Computed values

At the G0W0 from r2SCAN + r2SCAN relaxation energies level, a Ru-on-Ga substitution in gallium(III) arsenide (remark: not converged with the cell's size; spin-orbit coupling matters here, and is left out; less sure for a partly filled d or f shell; a charge may not be stable; not checked against measurements) shows a transition level ε(0/-1) measured from the VBM of 1.42 eV.
At the r2SCAN ΔSCF on r2SCAN+rVV10 geometries level, a Cl atom (bonded to Zr; one of 2 alike) of intact adsorbed ZrCl4 on bare Al(111) (coverage 0.91 per nm²) (remark: its lab check passed, but had no case like this) shows a Cl 2p3/2 core-level binding energy (CLBE, Fermi-level reference, aligned to one measured peak) of 198.27 eV.
According to DFT-r2SCAN, substitutional Cl on Ti sites at the (113) twin boundary of C54-TiSi2 (substituting on the most compressed Ti site, one solute atom per 0.72 nm², with a the shortest axis and c the longest) (remark: not checked against measurements; the solute relaxes over 1 Å off that site) has an E_seg relative to a substitutional site in bulk TiSi2 (negative if bound) of -1.01 eV.
According to PBE0-D3(BJ) on r2SCAN+rVV10 geometries, one Ne atom in amorphous phase of AlN (at one supercell's bottleneck, ringed by 5 Al and 5 N atoms and centred 1.32 Å from the nearest atom of the empty host, with a closest Ne–N contact of 2.22 Å) (remark: not checked against measurements; a learned potential made the glass; bonds of the glass change) has an activation energy of permeability (peak of the lowest-barrier path across the glass, gas-phase reference) of 3.75 eV and a percolation barrier for diffusion through the glass, measured from the deepest site of 2.61 eV.
At the r2SCAN+rVV10 level, a Mo atom (in C5MoO5; bonded to 3 C and 2 O, and to 3 Ir of the surface) of reacted Mo(CO)6 (split into C5MoO5 (on Ir and O) and CO (on Ir)) on Ir(111)-(2×2)-O (θ = 1/4, fcc sites) (surface concentration Γ = 0.98 nm⁻²) (remark: other products may be lower) shows a shortest Mo–C bond length of 2.00 Å, a maximum Mo–C bond length of 2.08 Å, a shortest Mo–O bond length of 2.11 Å, a maximum Mo–O bond length of 2.24 Å, a smallest r(Mo–Ir) to a substrate atom of 2.72 Å and a longest Mo–Ir bond length to the surface of 2.84 Å.
At the r2SCAN+rVV10 on rescaled rev-vdW-DF2 geometries level, substitutional C at a site 4.5 Å below the Ti(0001) surface (off-site relaxation of C) (remark: the same calculation in rev-vdW-DF2 missed its lab check on pure metals; magnetic, but relaxed without spin; metastable, as a structure with a displaced host atom lies over 1 eV lower) shows a substitutional incorporation energy (C supplied by gaseous CH4 minus 2 H2, displaced Ti going to crystalline Ti) of 2.50 eV.
According to r2SCAN + SOC, orthorhombic La5Ni2Al3 in Cmcm, No. 63 (structure optimized with r2SCAN, axes chosen so that a > c > b) has a Sharvin conductance per unit area through the (001) plane of 0.281 ×10¹⁵ S/m², a Sharvin conductance per unit area through the (100) plane of 0.246 ×10¹⁵ S/m², a Sharvin conductance per unit area through the (010) plane of 0.224 ×10¹⁵ S/m², a Sharvin conductance per unit area through the (110) plane of 0.232 ×10¹⁵ S/m², a Sharvin conductance per unit area through the (101) plane of 0.276 ×10¹⁵ S/m² and a Sharvin conductance per unit area through the (011) plane of 0.243 ×10¹⁵ S/m².
According to DFT-r2SCAN, an In atom (bonded to 6 O; 3.59 Å from the defect) at an O vacancy holding two H (charge +2; as one H on metal and a hydroxyl; the missing O was bonded to 1 In, 1 Ga and 1 Zn; nearest metals Zn at 1.9 Å, In at 2.1 Å, Ga at 2.7 Å, Zn at 3.4 Å and Zn at 3.4 Å) in underdense amorphous InGaZnO4 of density 5.53 g/cm³ (remark: such values missed their lab check, which had only other elements; a learned potential made the glass) has a ¹¹⁵In quadrupolar coupling constant C_Q of -217 MHz and an EFG tensor asymmetry of 0.67.